Calculated properties

Formula; Space group; Case; Theory; Remark; Substitution energy [eV]
AgAuC4N4; P2/c; Se_{N} (site 2 of 2), substitution level 1/16; r²SCAN+D3(BJ)-ATM; -; 2.05
ZnCd2MgTe4; R3m; Sb_{Te} (next to 1 Cd and 3 Zn), substitution level 1/16; HSE; doubtful: it includes the strain energy of another functional's geometry; 1.99
Al7Au; Fm-3m; Zn_{Al} (next to 12 Al), substitution level 1/56; r²SCAN+rVV10; -; 0.28
Al2Ni3Pt4; C2/m; Co_{Pt} (next to 4 Al, 4 Ni and 4 Pt), substitution level 1/16; SevenNet-0 (machine-learned potential); -; 0.70
Al2Ga6N5P3; Pm; C_{P} (site 1 of 3), substitution level 1/6; r²SCAN+rVV10; doubtful; 1.47
AlHg2AgS4; I-42m; Cd_{Ag}, substitution level 1/5; MACE-MPA-0 (machine-learned potential); -; -0.45
Rh2IrTi3; P4/mmm; Mn_{Ti} (next to 4 Ir, 4 Rh and 4 Ti), substitution level 1/12; MACE-MPA-0 (machine-learned potential); -; 0.80
InAlP2; Aem2; Pb substituting for In (site 1 of 2), 1 in 8; GGA-PBEsol; -; 1.47
B3 ZnO; -; Fe_{Zn}, substitution level 1/16; HSE; doubtful: it includes the strain energy of another functional's geometry; 0.53
alpha-TeO2; P41212; Ir substituting for Te, 1 in 8; r²SCAN; -; 2.74
LaCo3CuC; P6/mmm; P substituting for C, 1 in 6; r²SCAN; -; -1.02
Bi2RuO6; C2/m; Se_{Bi} (8-fold site), substitution level 1/8; BEEF-vdW; doubtful: it includes the strain energy of another functional's geometry; 2.04
AlPd; P213; Fe_{Al}, substitution level 1/16; GGA-PBEsol; -; 2.25
TlLi2; Cmcm; In_{Tl}, substitution level 1/12; r²SCAN+rVV10; -; -0.21
Nb4CoP; P4/mcc; Te substituting for P, 1 in 4; PET-MAD-S 1.6 (machine-learned potential); -; 2.98
SnNiRhLaSb; Cmme; In_{Sb}, substitution level 1/6; HSE; doubtful: it includes the strain energy of another functional's geometry; 1.09